Calculations on Al(111)/V-terminated V2AlC(0001) with r2SCAN+rVV10 (remark: this method failed its lab check) yield a work of separation W_sep of 4.52 J m⁻², a work of adhesion (capped at twice the metal surface energy) of 2.06 J m⁻² and an angle of contact of 0 deg.
With r2SCAN+rVV10, we obtain for half-Heusler LiAlGe(110) with a cubic InP(110) overlayer a work of separation W_sep of 1.86 J m⁻², a shortest interatomic distance across the interface of 2.42 angstrom and an interface dipole of 0.47 eV.
Calculations on tetragonal Cu2CdSnS4(001) with a tetragonal MnAl(001) overlayer with r2SCAN+rVV10 (remark: this method failed a lab check: work of separation) yield a work of separation W_sep of 2.02 J m⁻².
With r2SCAN+rVV10, we obtain for Pnma BaCu2S2(001) on P-4m2 InGaAs2(100) [zincblende (110)] a work of separation W_sep of 0.97 J m⁻², a shortest interatomic distance across the interface of 2.32 angstrom and an interface dipole of 0.09 eV.
Calculations on Pm-3m LaZn(110) on I4/mmm Cs2HgO2(001) with r2SCAN+rVV10 (remark: this method failed a lab check: work of separation) yield a work of separation W_sep of 1.40 J m⁻².
With r2SCAN+rVV10, we obtain for cubic GaSb(100) with a tetragonal Ba4Sb2O(001) overlayer a work of separation W_sep of 0.76 J m⁻², a shortest interatomic distance across the interface of 2.65 angstrom and an interface dipole of -1.34 eV.
Calculations on monoclinic Nb2O5(100) with a hexagonal MoN(11-20) overlayer with r2SCAN+rVV10 (remark: this method failed a lab check: work of separation) yield a work of separation W_sep of 2.47 J m⁻².
Calculations on antifluorite Na2O(110) with a tetragonal ZnGeP2(110) overlayer with r2SCAN+rVV10 yield a work of separation W_sep of 1.52 J m⁻², a shortest interatomic distance across the interface of 1.88 angstrom and an interface dipole of 3.44 eV.
Calculations on Cd(0001)/MoSi-terminated Mo5Si3(110) with r2SCAN+rVV10 yield a work of separation W_sep of 2.22 J m⁻², a work of adhesion (capped at twice the metal surface energy) of 0.92 J m⁻², an angle of contact of 0 deg and a metal–substrate distance of 2.25 angstrom.
Calculations on I4/mmm Pt2Si(112) on Pm-3m ScAl3(110) with r2SCAN+rVV10 yield a work of separation W_sep of 3.17 J m⁻², a shortest interatomic distance across the interface of 2.42 angstrom and a work function of Pt2Si minus that of ScAl3 of 1.73 eV.
With r2SCAN+rVV10, we obtain for W(110) on RhSi(001) (FeSi structure) a work of separation W_sep of 4.35 J m⁻², a work of adhesion (capped at twice the metal surface energy) of 4.35 J m⁻², an angle of contact of 84 deg and a metal–substrate distance of 2.01 angstrom.
Calculations on cubic NdSe(100) with a TiSi2(001) (Cmcm) overlayer with r2SCAN+rVV10 yield a work of separation W_sep of 1.40 J m⁻², a shortest interatomic distance across the interface of 2.83 angstrom and a work function of TiSi2 minus that of NdSe of 2.02 eV.
With r2SCAN+rVV10, we obtain for orthorhombic Sb2S3(100) with a tetragonal Nb5Se4(100) overlayer (remark: this method failed a lab check: work of separation) a work of separation W_sep of 0.15 J m⁻².
With r2SCAN+rVV10, we obtain for K2NiF4-type Ba2ZrS4(001) with an orthorhombic TiGe2(111) overlayer (remark: this method failed a lab check: work of separation) a work of separation W_sep of 0.63 J m⁻².
With r2SCAN+rVV10, we obtain for orthorhombic Si2N2O(110) with a hexagonal NbB2(11-20) overlayer (remark: this method failed a lab check: work of separation) a work of separation W_sep of 2.17 J m⁻².
With r2SCAN+rVV10, we obtain for tetragonal CdZnTe2(100) [zincblende (110)] with a tetragonal GeO2(110) overlayer a work of separation W_sep of 0.85 J m⁻², a shortest interatomic distance across the interface of 2.24 angstrom and an interface dipole of 1.12 eV.
Calculations on rhombohedral Ge4As2Te7(0001) with a monoclinic SrNb2O6(101) overlayer with r2SCAN+rVV10 yield a work of separation W_sep of 0.29 J m⁻², a shortest interatomic distance across the interface of 2.80 angstrom and an interface dipole of 0.15 eV.
Calculations on Mo(110) on PtSi(210) (MnP structure) with r2SCAN+rVV10 (remark: this method failed its lab check) yield a work of separation W_sep of 3.64 J m⁻², a work of adhesion (capped at twice the metal surface energy) of 3.64 J m⁻² and an angle of contact of 85 deg.
Calculations on cubic SrTiO3(100) with a cubic SrPd2(100) overlayer with r2SCAN+rVV10 (remark: this method failed a lab check: work of separation) yield a work of separation W_sep of 1.67 J m⁻².
Calculations on P6/mmm ZrB2(10-11) on P63mc BeO(11-20) with r2SCAN+rVV10 (remark: this method failed a lab check: work of separation) yield a work of separation W_sep of 0.50 J m⁻².
Calculations on P4/mbm Mo3B2(110) on Pnma BaCu2Se2(001) with r2SCAN+rVV10 (remark: this method failed a lab check: work of separation) yield a work of separation W_sep of 2.88 J m⁻².
Calculations on tetragonal CaMoO4(001) with a monoclinic Zn3Mo2O9(001) overlayer with r2SCAN+rVV10 yield a work of separation W_sep of 1.06 J m⁻², a shortest interatomic distance across the interface of 2.11 angstrom and an interface dipole of -0.09 eV.
With r2SCAN+rVV10, we obtain for tetragonal Bi2OS2(001) with a trigonal HfTe2(0001) overlayer (remark: this method failed a lab check: work of separation) a work of separation W_sep of 0.31 J m⁻².
Calculations on I4/mcm Ir3Si(101) on Fm-3m Pt(100) with r2SCAN+rVV10 yield a work of separation W_sep of 4.76 J m⁻², a shortest interatomic distance across the interface of 2.34 angstrom and a work function of Ir3Si minus that of Pt of -0.71 eV.
Calculations on cubic La2O3(110) with a tetragonal LaOF(100) overlayer with r2SCAN+rVV10 yield a work of separation W_sep of 2.02 J m⁻², a shortest interatomic distance across the interface of 2.33 angstrom and an interface dipole of 0.44 eV.
Calculations on monoclinic SrBiO3(10-1) with an orthorhombic YF3(010) overlayer with r2SCAN+rVV10 yield a work of separation W_sep of 1.03 J m⁻², a shortest interatomic distance across the interface of 2.25 angstrom and an interface dipole of 1.40 eV.
With r2SCAN+rVV10, we obtain for cubic RuSi(110) with a hexagonal PtSb(10-10) overlayer (remark: this method failed a lab check: work of separation) a work of separation W_sep of 2.37 J m⁻².
Calculations on P63mc CdS(10-10) on F-43m GaAs(111)B with r2SCAN+rVV10 yield a work of separation W_sep of 1.05 J m⁻², a shortest interatomic distance across the interface of 2.23 angstrom and an interface dipole of 0.89 eV.
Calculations on B1 CdO(100) with a tetragonal TiAl(101) overlayer with r2SCAN+rVV10 (remark: this method failed a lab check: work of separation) yield a work of separation W_sep of 3.20 J m⁻².
Calculations on P42/mnm TiO2(110) on R3m RbIO3(11-20) with r2SCAN+rVV10 yield a work of separation W_sep of 0.99 J m⁻², a shortest interatomic distance across the interface of 2.05 angstrom and an interface dipole of 1.60 eV.
With r2SCAN+rVV10, we obtain for Sn(100)/NaCl(001) (remark: this method failed a lab check: a work of adhesion's change between two substrates) a work of separation W_sep of 0.26 J m⁻², a work of adhesion (capped at twice the metal surface energy) of 0.26 J m⁻² and an angle of contact of 125 deg.
With r2SCAN+rVV10, we obtain for cubic BaS(100) with a cubic ScPdSb(100) overlayer a work of separation W_sep of 1.16 J m⁻², a shortest interatomic distance across the interface of 2.72 angstrom and an interface dipole of 2.14 eV.